Compound, System, Method, Remark, Mean bond length ⟨r⟩ of the stretching bonds [angstrom], "Interatomic force constant along the bond axis, from the Cartesian Hessian [eV/Å²]"
(10-10) surface of α-quartz SiO2 bearing 7.6 vicinal silanols per nm², "band of the symmetric Si-C stretch of CH3 bonded to Si (mixed with the symmetric Si-O stretch of O bonded to two Si; one mode per cell) at the reacting site after the step O-H* + SiMe3(NMe2) → O-SiMe3* + HNMe2, cell area 1.3 nm²", r2SCAN+rVV10, the product may have lower forms, 1.855, 15.5